Computed values

## LaSbO3 (space group R3m)
r2SCAN results
bulk modulus: 50 GPa

## T-CuLa₂O₄ (space group I4/mmm, No. 139)
r2SCAN results
bulk modulus: 161 GPa
experiment: CuLa2O4 (orthorhombic, Cmce): bulk modulus = 150 GPa (powder, energy-dispersive synchrotron X-ray diffraction)

## CeCuSn (space group P63mc)
r2SCAN results
bulk modulus: 68 GPa

## Ag₄Ba₂Ga₃Ge (space group P4̄m2, No. 115)
r2SCAN results
bulk modulus: 56 GPa

## AuGaZr₄ (space group P4/mcc, No. 124)
r2SCAN results
bulk modulus: 119 GPa

## B₂CoF₈ (space group C2/c, No. 15)
r2SCAN+U+rVV10 results
bulk modulus: 14 GPa

## tungsten bronze-type CeK₂O₁₅Ta₅
r2SCAN+U results
bulk modulus: 182 GPa

## C₁₁H₁₅BF₂ (space group P1̄, No. 2)
r2SCAN+rVV10 results
bulk modulus: 13 GPa

## O₅Ti₃ (space group Cmc2₁, No. 36)
r2SCAN+U results
bulk modulus: 179 GPa

## MgZr4Zn3 (space group P4/mmm)
r2SCAN results
bulk modulus: 101 GPa

## HfSi2 (space group Fddd)
r2SCAN results
bulk modulus: 141 GPa

## ScMnSi2 (space group Pbam)
r2SCAN results
bulk modulus: 106 GPa

## BMgSi (space group R3m, No. 160)
r2SCAN results
bulk modulus: 101 GPa

## MoRuV₂ (space group P4/mmm, No. 123)
r2SCAN results
bulk modulus: 258 GPa

## AgCu₃Sb₄Sr₂ (space group P4̄m2, No. 115)
r2SCAN results
bulk modulus: 65 GPa

## GaNi₂O₆Sb (space group R3, No. 146)
r2SCAN+U results
bulk modulus: 203 GPa

## Sc₃Se₂Te₂ (space group C2/m, No. 12)
r2SCAN+rVV10 results
bulk modulus: 57 GPa

## RhSc₂Zn₃ (space group R3̄m, No. 166)
r2SCAN results
bulk modulus: 116 GPa

## Ir₃Ti₂Zn₂ (space group C2/m, No. 12)
r2SCAN results
bulk modulus: 162 GPa

## Ag₄Au₃Mg₂ (space group C2/m, No. 12)
r2SCAN results
bulk modulus: 106 GPa

## B₄Ca₂CoRu₃ (space group P4̄m2, No. 115)
r2SCAN results
bulk modulus: 97 GPa

## AgMn₂Zn₉ (space group P4/mmm, No. 123)
r2SCAN results
bulk modulus: 97 GPa

## stannite CdCu₂GeS₄
r2SCAN results
bulk modulus: 77 GPa

## In₂Pd (space group Fm3̄m, No. 225)
r2SCAN results
bulk modulus: 90 GPa